Task: estimate the DFT-HSE06 result for ordered GeTe₀.₅Se₀.₅ (P2/m).
Answer: theoretical band gap 0.18 eV

Task: estimate the DFT (LDA) result for a neutral Zn-on-Hg antisite defect (Zn_Hg) (site 1 of 2) in CdHgZnTe₃ (P3m1) (36-atom cell, from the pure elements) (remark: doubtful: it includes the strain energy of another functional's geometry).
Answer: defect formation energy -0.28 eV

Task: estimate the r²SCAN-L result for VNi₆In (P4/mmm) (remark: doubtful: the average over energy may be far from the value at the Fermi level itself, and can even change the other way).
Answer: density of states within about 0.4 eV of the Fermi level 0.685 states/eV per atom

Task: estimate the DFT-PBEsol result for Ca₂Mg₃Ga (R3̄m).
Answer: bulk modulus 35 GPa

Task: estimate the DFT-r2SCAN result for the neutral Fe vacancy (V_Fe) in CoFe (P6̄m2) (36-atom cell).
Answer: density of states within about 0.4 eV of the Fermi level 0.941 states/eV per atom, spin polarisation near the Fermi level -71.70 %, net spin moment of the cell 78.95 μB and largest spin moment on one atom 2.849 μB

Q: What does BLYP give for the (112̄0) facet of CrTi₂ZrN₄ (R3m) (6.1 Å film)?
A: The net moment is 0.30 μB per atom.

Task: estimate the DFT (LDA) result for AuCuSnBi (P3m1).
Answer: density of states within about 0.2 eV of the Fermi level 0.444 states/eV per atom

Task: estimate the DFT-PBEsol result for a neutral Rh-on-Ge antisite defect (Rh_Ge) in Sr₂RuRhGe₂ (P4̄m2) (24-atom cell, from the pure elements).
Answer: defect formation energy 2.33 eV

Q: What does DFT-HSE06 give for the (112̄0) facet of ordered In₀.₂Ga₀.₈P₀.₂Sb₀.₈ (R3m) (8.6 Å film)?
A: The theoretical band gap is 1.24 eV.

Task: estimate the DFT-HSE06 result for substitutional S on the Sb site (S_Sb) (site 5 of 5) in In₇P₂Sb₅ (P1) (1 in 10).
Answer: theoretical gap between filled and empty levels 0.000 eV

Q: What does DFT-PBEsol give for substitutional Si on the Cu site (Si_Cu) in chalcopyrite copper indium telluride (1 in 8)?
A: The substitution energy is 2.44 eV.

Task: estimate the DFT-r2SCAN result for GeSiCSn (Cm).
Answer: density of states within about 0.4 eV of the Fermi level 0.034 states/eV per atom

Q: What does DFT-r2SCAN give for VCo₆Ge₆ (P6/mmm)?
A: The density of states within about 0.4 eV of the Fermi level is 0.682 states/eV per atom, the spin polarisation near the Fermi level is -38.96 % and the largest spin moment on one atom is 2.061 μB.

Task: estimate the N12-SX result for substitutional vanadium on the Sn site in Ba₃Sn₂O₇ (I4/mmm) (1 in 4) (remark: doubtful).
Answer: theoretical widest gap near the Fermi level 3.046 eV

Experimentally, undoped InSe (γ, R3m) has a band gap of 1.25 eV (single crystal, 298 K, PL peak energy, exfoliated multilayer flake about 20 nm thick, photoluminescence).
Task: estimate the HSE06+D3(BJ) result for substitutional Rh on the Se site (Rh_Se) (site 2 of 2) in γ-indium monoselenide (R3m) (1 in 14).
Answer: theoretical widest gap near the Fermi level 1.190 eV and theoretical gap between filled and empty levels 0.000 eV

Task: estimate the DFT-PBEsol result for neutral C at an interstitial site (Cᵢ) in Nb₁₁W₅ (Pm3̄m) (32-atom cell).
Answer: density of states within about 0.4 eV of the Fermi level 0.849 states/eV per atom

Task: estimate the DFT-r2SCAN result for the (101) facet of Zr₂Ta₂Rh (I4/mmm) (9.7 Å film).
Answer: theoretical band gap 0.00 eV

Task: estimate the mBEEF result for substitutional As on the Te site (As_Te) (next to 2 Cd and 2 Hg) in ordered Cd₀.₈Hg₀.₂S₀.₆Te₀.₄ (Cm) (1 in 6) (remark: doubtful: it includes the strain energy of another functional's geometry).
Answer: substitution energy 1.13 eV

Q: What does DFT-r2SCAN give for substitutional Re on the Lu site (Re_Lu) in LuVO₄ (lutetium orthovanadate) (C2/c) (1 in 4)?
A: The theoretical gap between filled and empty levels is 0.179 eV.

Q: What does DFT-PBEsol give for Y4Zn2SnSiN8 (Cm)?
A: The volume is 15.6 Å³ per atom.

Q: What does SOGGA give for a sheet of HfTaTi2Se8 (C2/m) (2 layers)?
A: The theoretical band gap is 0.00 eV.

Task: estimate the HSEsol result for substitutional Zr on the vanadium site (Zr_V) in V₄Cr₃Ir (P4/mmm) (1 in 16).
Answer: density of states within about 0.4 eV of the Fermi level 0.465 states/eV per atom

Task: estimate the DFT-HSE06 result for the (100) surface of MgGa2SiN4 (I-42m) (11.4 Å film) (remark: doubtful: it includes the strain energy of another functional's geometry).
Answer: surface energy 3.49 J/m²

Task: estimate the DFT-r2SCAN result for the (010) surface of MgCd3HgTe5 (Cm) (4.6 Å film).
Answer: mean distance to the nearest neighbour 2.752 Å, distance between the film's outermost nuclei 2.956 Å and shortest distance between two atoms 2.724 Å